Simulation summary

Crystal & Symmetry & Method & Hydrostatic piezoelectric coefficient d$_{h}$ [pC/N] & Minimum principal converse piezoelectric coefficient d with the field along the polar axis [pC/N] & Largest shear component of the piezoelectric tensor d$_{ij}$ [pC/N] & Maximum thickness-shear electromechanical coupling coefficient k² [%] \\
\hline
Ba$_{3}$Ce$_{2}$O$_{7}$ & Cmc2$_{1}$, #36 & r²SCAN & 1.2 & -4.8 & 8.0 & 0.8 \\